Computed values

[r2SCAN] 4H-SiC (P63mc) with Mg on 2.78% of the Si sites (1.3×10²¹ cm⁻³), periodic array of neutral dopants, site beside 4 C (quasi-cubic), at the undoped r2SCAN lattice, site symmetry 3m, no spin-orbit coupling (remark: not checked against measurements; another form is close in energy, and other methods may prefer it; the valence band edge is ill-defined): calculated second-lowest minority-spin impurity band in the forbidden gap, mean energy relative to the valence band edge = 0.64 eV, calculated E_bottom of the second-lowest minority-spin in-gap impurity band measured from the VBM = 0.47 eV, calculated second-lowest minority-spin in-gap impurity band, top above E_VBM = 0.74 eV, fractional occupancy of the second-lowest impurity band in the band gap, minority spin = 0.0 %, magnesium fraction of the 2nd-lowest minority-spin impurity band in the gap = 5 %, share of the second-lowest minority-spin intragap impurity band carried by the host atoms adjacent to the Mg dopant = 47 %